DFT results

At the r2SCAN0 level, the (11-20) rhombohedral TlInP2 surface (R3m) (10.7 Å film) shows an ionization energy of 5.87 eV. At the PBEsol level, I substituting for Te (6-fold site) in a sheet of SnBi2Te4 (6.25% I) (remark: doubtful: the moment doesn't fit the electron count, so bands are partly filled on this k-mesh) shows a net spin moment of the cell of 0.741 μB and a largest spin moment on one atom of 0.025 μB. According to r2SCAN, the (11-20) surface of Ga2Al3PSb4 (R3m) (8.5 Å film) has a calculated band gap of 1.03 eV. According to PBE, vanadium(IV) oxide(R) has a density of states within about 0.2 eV of the Fermi level of 0.513 states/eV per atom, a spin polarisation near the Fermi level of 96.54 % and a largest spin moment on one atom of 0.839 μB. According to MACE-MPA-0 (machine-learned potential), the Va_O[0] defect in rhombohedral Ba2LaTaO6 (R-3) (30-atom cell, from the pure elements) has a formation energy of 6.19 eV. According to vdW-DF-cx, the (010) monoclinic Na2CoGaO4 surface (C2/m) (7.3 Å film) has an ionization energy of 3.16 eV. At the PBE+D3(BJ) level, Cu2OSe (P-4m2) shows a density of states within about 0.4 eV of the Fermi level of 0.414 states/eV per atom. According to LAK, a sheet of BiBr3 has an ionization energy of 7.65 eV. At the MACE-MPA-0 (machine-learned potential) level, orthorhombic Ta2NbCN2 (Amm2) shows a bulk modulus of 284 GPa. According to PBEsol, a 2D form of rhombohedral GeSb2Se2Te2 (R3m) (1 layer) (remark: doubtful) has an electron affinity of 4.80 eV. According to PBE+D3(BJ), a 2D form of monoclinic Ge3Si3P4As2 (Cm) (1 layer) has a formation energy of 0.03 eV per atom. At the r2SCAN level, the (110) tetragonal NiCuAl2 surface (P4/mmm) (6.1 Å film) shows a density of states within about 0.2 eV of the Fermi level of 0.397 states/eV per atom. According to PBE, the Va_Si[0] defect in trigonal tantalum disilicide (TaSi2) (P3212) (27-atom cell) has a mean outward shift of the defect site's first shell of neighbours of -0.021 Å and a largest shift of a host atom of 0.112 Å. According to LDA, a neutral H interstitial in GeSi11 (P3m1) (48-atom cell) (remark: doubtful: the moment doesn't fit the electron count, so bands are partly filled on this k-mesh) has a net spin moment of the cell of 0.555 μB and a largest spin moment on one atom of 0.053 μB. At the SevenNet-l3i5 (machine-learned potential) level, the Va_Hf[0] defect (site 1 of 2) in rhombohedral Hf4WC5 (R-3m) (30-atom cell, from the pure elements) shows a formation energy of 6.95 eV. At the PBE level, a slab model of the (100) surface of Y3Ag2 (about 8 Å thick, with Cu for the outermost Ag) shows a density of states within about 0.2 eV of the Fermi level of 1.398 states/eV per atom.